DFT results

We ran PET-OMAD-S (machine-learned potential) on HfNb2AlC2 [P63/mmc] and found that its lowest ω<sub>opt</sub>(Γ) (< 0 if imaginary) is 59.47 cm⁻¹.
We ran mBEEF on W<sub>6</sub>Ta<sub>2</sub>Ti [P-31m, No. 162] and found that its electronic density of states near the Fermi level (within about 0.2 eV) is 0.652 states/eV per atom.
When IrPt<sub>9</sub>Mg<sub>2</sub> [P4/mmm, No. 123] is calculated with HSE06 (remark: doubtful), the volume is 15.1 Å3/atom.
We ran optB86b-vdW on Ta2Mn3Al [P4/mmm] (-3.6% biaxial strain in the (110) plane) and found that its volume is 13.0 Å3/atom.
When BaTaP2 [R-3m] is calculated with r²SCAN, the volume is 22.4 Å3/atom.
We ran optPBE-vdW on Lu<sub>4</sub>AgLi<sub>3</sub>S<sub>8</sub> [P-3m1, No. 164] and found that its electron band mass is 0.54 m_e.
We ran r²SCAN on W<sub>4</sub>VGe<sub>3</sub> [I4/mcm, No. 140] and found that its electronic density of states near the Fermi level (within about 0.4 eV) is 0.496 states/eV per atom.
When LiBaSeF [P4/nmm, No. 129] is calculated with HSE06, the electron band mass is 0.59 m_e.
When PbW<sub>3</sub> [Pm-3n, No. 223] is calculated with PBEsol (remark: doubtful: two programs disagree under PBEsol), the 589 nm extinction coefficient is 3.298.
We ran PET-OMat-S (machine-learned potential) on AlTlAg<sub>2</sub>Sc<sub>4</sub> [R-3m, No. 166] and found that its E<sub>f</sub> is -0.34 eV/atom.
When NiTi<sub>2</sub>Si<sub>2</sub> [P4/mbm, No. 127] is calculated with PBEsol, the elastic constant C<sub>33</sub> is 251.6 GPa, the elastic constant C<sub>44</sub> is 137.3 GPa, the isotropic Poisson ratio (VRH) is 0.238, the longitudinal acoustic velocity (polycrystalline average) is 7.849 km/s, the speed of sound (shear waves, polycrystal) is 4.602 km/s and the elastic Debye temperature θ<sub>D</sub> is 637.0 K.
When Ni3Au4 [I4/mmm] (-2.4% uniaxial strain along [100]) is calculated with EAM (force field), the volume is 14.4 Å3/atom.
When Al<sub>2</sub>Ru [I4/mmm, No. 139] (+0.5% strain applied along the [001] axis) is calculated with PBEsol, the energy relative to the unstrained structure is 0.220 meV/atom and the uniaxial stress σ (positive in tension) is 1.091 GPa.
When CrWN2 [Cm] (-1.5% biaxial strain in the (001) plane) is calculated with PBEsol, the volume is 9.1 Å3/atom.
When Co<sub>2</sub>AgTi [P4/mmm, No. 123] is calculated with PBEsol, the lowest ω<sub>opt</sub>(Γ) (< 0 if imaginary) is 114.7 cm⁻¹.
When TlMnBr3 [Pm-3m] (on the lattice of TlMnCl3) is calculated with r²SCAN, the average nearest-neighbor distance is 2.707 Å and the mean Br-site bond distance (CN = 2) is 2.500 Å.